According to rev-vdW-DF2, a free-standing 2D crystal of SnPbO2 [P4/nmm, tetragonal] (3L) has an energy of cleavage of 0.35 J m⁻².
According to PET-OMat-S+D3(BJ) (machine-learned potential), a free-standing 2D crystal of InGaS2 [R3m, rhombohedral] (3L) has an energy of cleavage of 0.31 J m⁻².
At the LDA level, a free-standing 2D crystal of CuSnO2 [P4mm, tetragonal] (2L) (remark: doubtful) shows an energy of cleavage of 0.31 J m⁻².
According to rVV10, a free-standing 2D crystal of BN [P-6m2, hexagonal] (3L) has an energy of cleavage of 0.46 J m⁻².
At the PBE+D3(BJ) level, a free-standing 2D crystal of In6Se5S [Cm, monoclinic] (layer number N = 1) shows an energy of cleavage of 0.30 J m⁻².
At the LDA level, a free-standing 2D crystal of hexagonal graphite (C) (3L) shows an energy of cleavage of 0.14 J m⁻².
According to PBE+D3(BJ), a free-standing 2D crystal of 2H-CdI2 (2L) has an energy of cleavage of 0.23 J m⁻².
According to PBE+D3(BJ), a sheet of W2S3Se [Pmn21] (3 layers) has an energy of cleavage of 0.60 J m⁻².